Simulation summary

Compound, Space group, System, expt., Method, Remark, Result
Ca₂BeCrN₄, "I-4, no. 82", -, -, r2SCAN+rVV10, -, E_f -1.01 eV atom⁻¹
La₃OsI₃, "I4₁32, no. 214", -, -, r2SCAN+rVV10, -, volume per atom 35.1 Å³ per atom
Mg2CdBi2, Pbcn, -, -, DFT-r2SCAN, -, net magnetic moment μ 0.00 Bohr magnetons per atom
Ti₃AlC, "Pm-3m, no. 221", -, -, DFT-r2SCAN, -, E_f -0.67 eV atom⁻¹
LiWCl6, R3, -, -, DFT-r2SCAN, the magnetic order is undecided, net magnetic moment μ 0.12 Bohr magnetons per atom
Ca₂CO₄, "Fddd, no. 70", -, -, DFT-HSE06, -, computed minimum vertical gap between the valence and conduction bands 6.51 eV
Li₂AgBiO₄, "C2/c, no. 15", -, -, DFT-r2SCAN, -, volume per atom 12.7 Å³ per atom
Mg₃PN, "R-3c, no. 167", -, -, r2SCAN+rVV10, -, net magnetic moment μ 0.00 Bohr magnetons per atom
SnO₂ (stannic oxide), "P-31m, no. 162", -, "SnO2 (P42/mnm): band gap = 3.5 eV (approximate); SnO2 (tetragonal, P42/mnm): density = 6950 kg/m³ (293 K)", r2SCANh, -, computed minimum vertical gap between the valence and conduction bands 2.51 eV; ρ_calc 7.11 g/cm3
CdBrCl, "P6₃mc, no. 186", -, -, r2SCAN+rVV10, -, net magnetic moment μ 0.00 Bohr magnetons per atom
Ca3Fe2O5, C2, -, -, r2SCAN+U, -, ρ_calc 4.20 g/cm3; formation energy ΔEcp relative to the most competing phases 49 meV atom⁻¹
BHF₂, "P3₁21, no. 152", -, -, optB86b-vdW, -, E_f -1.89 eV atom⁻¹
AgFe3Cr2S8, Imm2, -, -, DFT-r2SCAN, -, E_f -0.64 eV atom⁻¹
Li₅BiO₅, "C2/m, no. 12", -, -, r2SCANh, -, computed minimum vertical gap between the valence and conduction bands 3.49 eV; ρ_calc 4.70 g/cm3; formation energy ΔEcp relative to the most competing phases -2 meV atom⁻¹
P2-sodium cobalt oxide, "P6₃/mmc, no. 194", -, -, DFT-r2SCAN, -, E_f -1.57 eV atom⁻¹
Na₆ZnS₄, "P6₃mc, no. 186", -, -, DFT-r2SCAN, -, ρ_calc 2.34 g/cm3; atomization energy per atom 3.04 eV atom⁻¹
LaNb₆S₈, "R-3, no. 148", -, -, DFT-PBE, -, net magnetic moment μ 0.00 Bohr magnetons per atom
Ba₂Eu(BO₃)₂, "Cm, no. 8", -, -, DFT-r2SCAN, -, largest atom-resolved magnetic moment 6.77 μB; magnetization 0.50 T; FM stabilisation energy against the most favourable competing order 0.0 meV per magnetic atom
VMn₂Sb₃, "P6₃22, no. 182", -, -, DFT-r2SCAN, -, net magnetic moment μ 1.63 Bohr magnetons per atom
InAsF6, R-3, -, -, DFT-HSE06, -, computed energy band gap 4.78 eV
GaIBr2, C2/m, -, -, r2SCAN+D4, -, volume per atom 38.1 Å³ per atom
KCrSn₂O₆, "Pm, no. 6", -, -, r2SCAN+U, the magnetic order is undecided, net magnetic moment μ 0.00 Bohr magnetons per atom
BaNi₂F₆, "P4/mmm, no. 123", -, -, r2SCAN+U, -, ρ_calc 4.68 g/cm3; formation energy ΔEcp relative to the most competing phases 43 meV atom⁻¹
Mn₂RuP₂, "P4₂/nmc, no. 137", -, -, DFT-r2SCAN, -, net magnetic moment μ 1.19 Bohr magnetons per atom
Ni₂In₃Sn, "Fmm2, no. 42", -, -, DFT-r2SCAN, -, volume per atom 18.4 Å³ per atom
K₂CaY₂Se₅, "R3m, no. 160", compare: mixture, -, RPBE, -, volume V from the Hammer–Hansen–Nørskov functional (RPBE) 30.62 Å³ per atom; formation energy computed using the RPBE functional -1.732 eV atom⁻¹
Tl₃VO₄ (thallium(I) orthovanadate), "I-43m, no. 217", -, -, r2SCAN+rVV10, -, formation energy ΔEcp relative to the most competing phases 78 meV atom⁻¹
LiVO₂, "P6₃mc, no. 186", -, -, r2SCAN+U, -, net magnetic moment μ 0.00 Bohr magnetons per atom
Rb2LiFeAs2, P-4m2, -, -, r2SCAN+rVV10, -, E_f -0.50 eV atom⁻¹
KSbTe2, C2/c, -, -, r2SCANh, -, net magnetic moment μ 0.00 Bohr magnetons per atom
LiVN₂, "Cc, no. 9", -, -, DFT-r2SCAN, -, E_f -0.98 eV atom⁻¹
Sc₂TiVSi₂, "P-4m2, no. 115", -, -, DFT-PBE, -, E_f -0.66 eV atom⁻¹